Simulation summary

Within N12, a Cu-for-Al substitution in Mo3Co3Al2 in R32 (1/8 substitution) (remark: doubtful: it includes the strain energy of another functional's geometry) is found to have a substitution energy of 1.1 eV.

An In-for-Ge substitution in Ni5GeSi in P4/mmm (1/4 substitution) was studied in r2SCAN+SOC (remark: doubtful: it includes the strain energy of another functional's geometry), where its substitution energy equals 0.9 eV.